Relaxed structures from a DFT study of K on Al's site in AlN (P63mc)

They can include metastable forms, forms that only their symmetry keeps from distorting, and reference structures, such as a clean host or a free molecule. Many lattices were held, and may come from another functional. Learned potentials proposed many of the starting structures, and made any amorphous part.

A supercell with the defect (79 Al, 1 K and 80 N atoms, charge +1, net moment 3 μB), relaxed in HSE06:
160
Lattice="-12.4285 0 0 6.2142 -5.3817 9.9579 -1.5536 13.4542 0" pbc="T T T"
Al -12.436 1.798 0.01
Al -9.322 1.789 0.022
Al -6.206 1.792 0.003
Al -4.658 4.488 0.002
Al -12.425 7.168 0.002
Al -9.325 7.168 0.005
Al -6.214 7.176 0.003
Al -3.107 7.178 0.001
Al -7.778 9.871 0.014
Al -1.543 9.873 0.015
Al -6.211 12.562 0.013
Al -3.11 12.563 0.012
Al -10.875 9.856 0.089
Al -12.436 12.565 0.091
Al -9.315 12.563 0.089
N -4.655 -0.899 1.906
N -1.558 -0.899 1.904
N -9.323 1.791 1.914
N -6.21 1.79 1.895
N -3.106 1.781 1.888
N -0.004 1.801 1.904
N -10.875 4.482 1.897
N -7.776 4.475 1.882
N -4.659 4.487 1.917
N -1.548 4.478 1.88
N -9.323 7.171 1.894
N -6.214 7.176 1.916
N -3.108 7.178 1.915
N 0.001 7.17 1.893
N -7.778 9.873 1.903
N -4.661 9.876 1.884
N -1.543 9.873 1.904
N -10.92 -0.866 1.974
N -7.724 -0.87 1.972
N -10.875 9.811 1.973
Al -10.876 11.661 2.416
Al -10.884 0.913 2.522
Al -7.763 0.909 2.517
Al -4.66 0.895 2.488
Al -1.55 0.894 2.489
Al -9.326 3.586 2.491
Al -6.229 3.577 2.457
Al -3.089 3.571 2.453
Al 0.001 3.589 2.488
Al -10.875 6.275 2.483
Al -7.783 6.264 2.457
Al -4.66 6.28 2.483
Al -1.539 6.265 2.456
Al -9.315 8.956 2.515
Al -6.216 8.992 2.46
Al -3.105 8.993 2.46
Al -0.007 8.955 2.515
Al -7.756 11.665 2.517
Al -4.659 11.666 2.492
Al -1.565 11.666 2.518
N -6.24 3.57 4.349
N -3.08 3.567 4.346
N -7.791 6.262 4.348
N -1.53 6.261 4.347
N -6.214 9.002 4.349
N -3.107 9.002 4.35
N -9.324 -1.795 4.365
N -6.208 -1.789 4.407
N -3.106 -1.788 4.395
N -0.004 -1.791 4.408
N -7.775 0.906 4.407
N -4.661 0.899 4.391
N -1.545 0.891 4.389
N 1.553 0.912 4.414
N -9.324 3.591 4.394
N 0.001 3.587 4.393
N 1.553 6.274 4.381
N -9.31 8.962 4.408
N -0.012 8.96 4.408
N -4.66 6.278 4.452
Al -4.659 4.415 4.844
Al -6.271 7.21 4.848
Al -3.05 7.21 4.847
Al -7.782 -0.9 4.96
Al -4.66 -0.896 4.981
Al -1.551 -0.898 4.984
Al 1.563 -0.895 4.962
Al -9.324 1.8 4.988
Al -6.221 1.781 4.972
Al -3.097 1.778 4.965
Al -0.001 1.794 4.984
Al -7.771 4.481 4.959
Al -1.55 4.48 4.957
Al 1.552 4.484 4.974
Al -9.331 7.17 4.969
Al 0.009 7.169 4.968
Al -7.77 9.878 4.977
Al -4.661 9.873 4.96
Al -1.55 9.878 4.978
Al 1.553 9.875 4.96
N -4.66 4.031 6.718
N -6.594 7.4 6.723
N -2.727 7.399 6.722
N -6.242 -3.55 6.875
N -3.107 -3.603 6.875
N 3.105 -3.581 6.87
N 0.03 -3.55 6.878
N -7.784 -0.899 6.872
N -4.659 -0.907 6.88
N -1.548 -0.911 6.887
N 1.562 -0.882 6.875
N -6.231 1.743 6.875
N -3.086 1.74 6.87
N -0.003 1.794 6.888
N 3.106 1.803 6.89
N -7.755 4.491 6.877
N -1.566 4.488 6.876
N 1.552 4.484 6.882
N -9.358 7.181 6.87
N 0.035 7.179 6.868
K -4.661 6.27 7.373
Al -6.231 -1.767 7.464
Al -3.107 -1.787 7.469
Al 0.023 -1.768 7.471
Al 3.101 -1.794 7.462
Al -7.791 0.875 7.469
Al -4.658 0.879 7.468
Al -1.535 0.871 7.476
Al 1.557 0.902 7.469
Al -6.289 3.493 7.502
Al -3.031 3.491 7.5
Al 0.007 3.58 7.472
Al 3.099 3.585 7.473
Al -7.875 6.26 7.505
Al -1.447 6.258 7.504
Al 1.553 6.274 7.475
Al 0.013 8.977 7.461
Al 3.095 8.98 7.462
Al -6.253 9.082 7.507
Al -3.068 9.081 7.505
N -4.662 -4.487 9.38
N -1.554 -4.488 9.378
N 1.554 -4.489 9.361
N 4.663 -4.486 9.363
N -6.214 -1.793 9.362
N -3.109 -1.805 9.364
N 0.006 -1.792 9.373
N 3.103 -1.795 9.369
N -4.659 0.893 9.364
N -1.552 0.896 9.375
N 1.554 0.902 9.376
N 4.658 0.898 9.371
N -6.208 3.589 9.373
N -3.113 3.588 9.372
N -0.007 3.593 9.372
N 3.114 3.595 9.373
N -7.764 6.285 9.376
N -1.558 6.283 9.376
N 1.554 6.283 9.368
N -4.662 6.278 9.768
Al 3.107 -3.593 9.949
Al -1.557 -0.905 9.948
Al 4.662 -0.902 9.946
Al -4.661 -0.903 9.956
Al 1.553 4.492 9.951
